Simulation summary

CGe$_{2}$Pb$_{2}$Si$_{3}$ (C2, #5) by TPSS (remark: doubtful: it includes the strain energy of another functional's geometry) => energy of mixing from CGe2Si5 and CGe2Pb5 in the I-42m structure 82.28 meV/atom